Simulation summary

With HSE06, we obtain for Al3Ga4Ba in P4/mmm, no. 123 an electronic DOS in a window of about ±0.4 eV centered on the Fermi energy of 0.243 states/eV per atom.
Calculations on the point defect Cu_{Au}^{0} in Cu4AuGd in F-43m, no. 216 (24-atom cell) with HSEsol yield an electronic DOS in a window of about ±0.4 eV centered on the Fermi energy of 0.366 states/eV per atom, a spin polarization around the Fermi energy of -11.50 %, a net magnetic moment of the simulation cell (spin only) of 29.22 μB and a highest spin magnetic moment among all atomic sites of 7.108 μB.
With HSE06, we obtain for ordered Ta0.25Nb0.75Pt2 in Immm, no. 71 an electronic DOS in a window of about ±0.4 eV centered on the Fermi energy of 0.324 states/eV per atom.
With GGA-PBEsol, we obtain for AlWMo4 in C2/m, no. 12 an electronic DOS in a window of about ±0.4 eV centered on the Fermi energy of 0.587 states/eV per atom, a shear modulus (VRH average) of 115.4 GPa, an E_VRH of 299.6 GPa, a maximum zone-centre vibrational frequency of the computational cell of 331.0 cm⁻¹, a mixing energy relative to Mo5Al and W5Al in the C2/m structure of -23.78 meV atom⁻¹ and a Poisson's ratio νH in the Hill approximation of 0.298.